DFT results

| formula | theory | remark | result | experimental value |
|---|---|---|---|---|
| Cu (001)/β-gallia-type Ga2O3 (010) interface | r²SCAN+rVV10 with HSE06 band edges | - | electron barrier height 1.26 eV | Cu on Ga2O3 (β): Schottky barrier for electrons = 1.13 eV (n-type, doping 5-8E18 per cm3, e-beam evaporated contact, ideality factor 1.53, I-V) |
| HfS3/WSSe heterobilayer | HSE06 with r²SCAN's spin-orbit shift | - | calculated band gap of the bottom layer 1.904 eV; calculated band gap of the top layer 1.937 eV | - |
| hexagonal NbN (10-10) grown on cubic ErNiSb (110) | r²SCAN+rVV10 | - | minimum atom–atom distance between film and substrate 1.93 Å; dipole potential step across the interface 1.93 eV | - |
| high-temperature hexagonal BaAl2O4 (0001) with a D03 LaMg3 (111) overlayer | r²SCAN+rVV10 with HSE06 band edges | this method failed a lab check: a barrier's change between two metals on one substrate | electron barrier height 0.48 eV; hole barrier height 5.16 eV | - |
| Fm-3m LaTe(100) on R-3 CaSnO3(0001) | r²SCAN+rVV10 with HSE06 band edges | this method failed a lab check: a barrier's change between two metals on one substrate | electron barrier height -0.35 eV; hole barrier height 5.15 eV | - |
| Pbca PdSe2(001) on I-42d AgGaS2(101) | r²SCAN+rVV10 | - | ideal work of separation (W_sep) 0.38 J m⁻²; minimum atom–atom distance between film and substrate 2.76 Å; dipole potential step across the interface -0.33 eV | - |
| B1 LaBi (100) grown on bcc Cr (100) | r²SCAN+rVV10 | - | ideal work of separation (W_sep) 1.58 J m⁻²; minimum atom–atom distance between film and substrate 2.77 Å; contact potential across the interface 0.01 eV | - |
| cubic BaO (100) grown on chalcopyrite AgGaTe2 (103) | r²SCAN+rVV10 | - | ideal work of separation (W_sep) 0.47 J m⁻²; minimum atom–atom distance between film and substrate 2.11 Å; dipole potential step across the interface -1.75 eV | - |
| Ba0.5Pb0.5TiO3/Sr0.5Pb0.5Sn0.25Ti0.75O3 on Sr0.5Pb0.5Sn0.25Ti0.75O3(001) | a dielectric-dependent hybrid + SOC | - | valence-band offset (first layer minus the second layer) 0.077 eV; calculated band gap of the first layer 2.541 eV; calculated band gap of the second layer 2.756 eV | - |
| Pd(111) on InTaO4(−111) (wolframite structure) | r²SCAN+rVV10 | - | interface spacing 1.85 Å | - |
| Ru2Si on Si (111), with Mo segregation | r²SCAN with HSE06 band edges | this method failed its lab check | electron barrier height 0.63 eV; hole barrier height 0.49 eV | - |
| trigonal CaSb2O6 (11-20) grown on chalcopyrite CuBS2 (103) | r²SCAN+rVV10 | - | ideal work of separation (W_sep) 1.19 J m⁻²; minimum atom–atom distance between film and substrate 1.40 Å; dipole potential step across the interface -1.03 eV | - |